Calculated properties

| compound | symmetry | functional | result |
|---|---|---|---|
| orthorhombic C11H6Li2N6O | Ima2, #46 | r2SCAN+rVV10 shifted to the HSE06 gap | refractive index at long wavelengths 1.65; electronic permittivity 2.71; refractive index at 589 nm 1.68; birefringence at long wavelengths 0.189; birefringence at 589 nm 0.207; Abbe number 30 |
| orthorhombic WRh5 | Cmmm, #65 | DFT-r2SCAN | states at Fermi level with spin-orbit coupling 0.72 per eV per atom; cohesive energy with spin-orbit coupling 5.84 eV/atom |
| orthorhombic La3PdAu2Hg2In | Amm2, #38 | DFT-r2SCAN | mean Bader charge (La) 1.54 e; mean Bader charge (Pd) -0.75 e; mean Bader charge (Au) -1.34 e; mean Bader charge (Hg) -0.61 e; mean Bader charge (In) 0.01 e |
| tetragonal Sc2CoGa | P4/mmm, #123 | DFT-r2SCAN | theoretical band gap 0.0 eV |
| tetragonal Sr2RhPd3Bi4 | P-4m2, #115 | r2SCAN+rVV10 | reflectance (450 nm) 37 %; reflectance (550 nm) 35 %; reflectance (633 nm) 56 %; reflectance (650 nm) 58 % |
| Mg4Pd5Bi | P4/mmm | DFT-r2SCAN | states at Fermi level with spin-orbit coupling 0.36 per eV per atom |
| orthorhombic Ga2Te2S | Imm2, #44 | r2SCAN+rVV10 | mean Bader charge (Ga) 0.87 e; mean Bader charge (Te) -0.44 e; mean Bader charge (S) -0.87 e |
| tetragonal ZrPtCu | I4mm, #107 | DFT-r2SCAN | mean Bader basin volume (Zr) 12.8 Å³; mean Bader basin volume (Pt) 22.2 Å³; mean Bader basin volume (Cu) 14.4 Å³ |